Calculated properties

[r²SCAN+SOC] Ca2Pd9Sb4 [P-3m1], neutral Pd interstitial, 45-atom cell: density of states within about 0.4 eV of the Fermi level = 0.458 states/eV per atom
[r²SCAN] SrAu4ZnIn [I-4m2], neutral In vacancy, 28-atom cell: density of states within about 0.4 eV of the Fermi level = 0.290 states/eV per atom
[HSE12s] Hf6C5 [R-3m, No. 166], neutral Hf vacancy (site 1 of 3), 33-atom supercell: density of states within about 0.4 eV of the Fermi level = 0.269 states/eV per atom
[r²SCAN] Zr2Si2TeSe [P4mm, No. 99], substitutional As on the Si site, substituted fraction x = 1/8: density of states within about 0.4 eV of the Fermi level = 0.233 states/eV per atom
[TM] Ta4ZnGaC2 [P-6m2, No. 187]: density of states within about 0.4 eV of the Fermi level = 0.365 states/eV per atom
[LDA] ZrSn3S6Te2 [Cm], P substituting for S (site 2 of 4), 1 in 12: density of states within about 0.4 eV of the Fermi level = 0.259 states/eV per atom
[r²SCAN+rVV10] Y2FeZnC [P4/mmm], neutral C vacancy, 30-atom cell (remark: doubtful): density of states within about 0.4 eV of the Fermi level = 0.546 states/eV per atom, spin polarisation near the Fermi level = -9.47 %, net spin moment of the cell = 2.48 μB, largest spin moment on one atom = 2.082 μB
[r²SCAN] CuAl2-type Fe2B, substitutional O on the B site, dopant: O, 12.5%: density of states within about 0.4 eV of the Fermi level = 0.492 states/eV per atom, spin polarisation near the Fermi level = -35.70 %, net spin moment of the cell = 39.43 μB, largest spin moment on one atom = 2.791 μB
[r²SCAN] BaMgZn2Ga2 [P-3m1, No. 164], substitutional Al on the Zn site, substituted fraction x = 1/18: density of states within about 0.4 eV of the Fermi level = 0.412 states/eV per atom
[r²SCAN+rVV10] SnSbAs2 [R3m, No. 160], substitutional Bi on the Sn site, substituted fraction x = 1/7: density of states within about 0.4 eV of the Fermi level = 0.373 states/eV per atom
[MS0] NbMoCoAl9 [P312, No. 149]: density of states within about 0.4 eV of the Fermi level = 0.551 states/eV per atom
[PBEsol+SOC] CrMnFeNi5 [Immm, No. 71] (remark: doubtful): density of states within about 0.4 eV of the Fermi level = 0.914 states/eV per atom, largest spin moment on one atom = 2.876 μB, largest orbital moment on one atom, in size = 0.052 μB, energy of mixing from CrFe2Ni5 and CrMn2Ni5 in the I4/mmm structure = -6.140 meV/atom
[vdW-DF3-opt1] Y6BiAs2S3 [P-1, No. 2]: density of states within about 0.4 eV of the Fermi level = 0.353 states/eV per atom
[HSE06] MgZn6Ga2 [Immm, No. 71]: density of states within about 0.4 eV of the Fermi level = 0.297 states/eV per atom
[PBEsol] Sn4Ge5Si7 [Cm, No. 8], neutral Ge self-interstitial, 32-atom supercell: density of states within about 0.4 eV of the Fermi level = 0.244 states/eV per atom
[PBEsol] TiCu4ZnAl2 [P4/mmm, No. 123], neutral Al on the Zn site, 32-atom supercell: density of states within about 0.4 eV of the Fermi level = 0.389 states/eV per atom
[r²SCAN] MgY4Rh5 [P4/mmm, No. 123]: density of states within about 0.4 eV of the Fermi level = 0.405 states/eV per atom
[HSE06+D3(BJ)] Hf5S6Te4 [P3m1, No. 156] (remark: doubtful: the average over energy may be far from the value at the Fermi level itself, and can even change the other way): density of states within about 0.4 eV of the Fermi level = 0.139 states/eV per atom
[PBEsol] Ba8Au2AgP [P2/m, No. 10], neutral Au vacancy, 24-atom supercell: density of states within about 0.4 eV of the Fermi level = 1.009 states/eV per atom
[r²SCAN+rVV10] Y2FeIr4P3 [P-4m2, No. 115], substitutional Ni on the Fe site, substituted fraction x = 1/4: density of states within about 0.4 eV of the Fermi level = 0.284 states/eV per atom, spin polarisation near the Fermi level = 3.06 %, net spin moment of the cell = 8.823 μB, largest spin moment on one atom = 2.863 μB
[r²SCAN] ScSi [Pnma], Ga substituting for Si, 1 in 16: density of states within about 0.4 eV of the Fermi level = 0.485 states/eV per atom
[HSE06] Zr2TiNb2N5 [I4mm, No. 107], substitutional Se on the N site (next to 2 Nb and 4 Zr), substituted fraction x = 1/25: density of states within about 0.4 eV of the Fermi level = 0.314 states/eV per atom
[rev-vdW-DF2] W2Fe3Si [P6_3/mmc, No. 194]: density of states within about 0.4 eV of the Fermi level = 1.139 states/eV per atom, spin polarisation near the Fermi level = -28.68 %, largest spin moment on one atom = 1.277 μB
[SOGGA11] TiTaW2Co12 [Amm2, No. 38]: density of states within about 0.4 eV of the Fermi level = 0.987 states/eV per atom
[vdW-DF] LaZrNi8B2 [P6/mmm], neutral Zr-on-Ni antisite (6-fold site), 36-atom cell: density of states within about 0.4 eV of the Fermi level = 0.583 states/eV per atom
[r²SCAN] CaMn4Ge6 [I-42m]: density of states within about 0.4 eV of the Fermi level = 0.514 states/eV per atom, spin polarisation near the Fermi level = -31.79 %, largest spin moment on one atom = 2.340 μB
[SCAN+rVV10] A15 Nb3Si [Pm-3n]: density of states within about 0.4 eV of the Fermi level = 1.014 states/eV per atom
[LDA] NbPtSi [Pnma, No. 62]: density of states within about 0.4 eV of the Fermi level = 0.576 states/eV per atom
[mBEEF] Zr3NbC4 [Cmmm, No. 65], substitutional B on the C site (next to 2 Nb and 4 Zr), dopant: B, 6.25%: density of states within about 0.4 eV of the Fermi level = 0.214 states/eV per atom
[r²SCAN-L] Nb4AuSiC2 [P-6m2]: density of states within about 0.4 eV of the Fermi level = 0.499 states/eV per atom
[r²SCAN] Y2IrIn [P4/mmm, No. 123]: density of states within about 0.4 eV of the Fermi level = 0.515 states/eV per atom
[PBEsol] SrMgAgAl2 [Imm2], neutral Mg-on-Sr antisite, 25-atom cell: density of states within about 0.4 eV of the Fermi level = 0.473 states/eV per atom